Calculations on nitrogen diffusing interstitially in hexagonal VSi$_{2}$ (P6$_{2}$22) with DFT (r2SCAN) (remark: not checked against measurements; by separate channels that join only at a higher energy) yield a migration energy E$_{m}$ within the (001) plane excluding ZPE of 0.80 eV and a (001) in-plane migration barrier with zero-point correction of 0.76 eV.